Calculations on VO(S2O7)(SO4) (P-1) with hybrid DFT (HSE06) yield a max abs(m) in O atomic spheres of 0.33 μB.